Calculations on the chlorine–lanthanum neutral-atom pair in isolation (head-on approach along the lowest potential curve found, at the stated c.m. energy) with scalar-relativistic CCSD(T) (remark: not checked against measurements) yield a classical turning point at 1000 eV of 0.591 Å and a classical turning point at 3000 eV of 0.4024 Å.
Calculations on the hydrogen–hafnium neutral-atom pair in isolation (head-on approach along the lowest potential curve found, at the stated c.m. energy) with scalar-relativistic ωB97M-V (remark: not checked against measurements) yield a classical turning point at 300 eV of 0.365 Å, a classical turning point at 1000 eV of 0.2211 Å and a classical turning point at 3000 eV of 0.1273 Å.
Calculations on an isolated pair of neutral As and Ta atoms (lowest electronic state found, head-on collision, by centre-of-mass energy) with scalar-relativistic ωB97M-V (remark: not checked against measurements) yield a classical turning point at 300 eV of 0.897 Å, a classical turning point at 1000 eV of 0.667 Å and a classical turning point at 3000 eV of 0.492 Å.
Calculations on the chlorine–chromium neutral-atom pair in isolation (head-on approach along the lowest potential curve found, at the stated c.m. energy) with scalar-relativistic CCSD(T) (remark: not checked against measurements) yield a classical turning point at 1000 eV of 0.4711 Å and a classical turning point at 3000 eV of 0.3114 Å.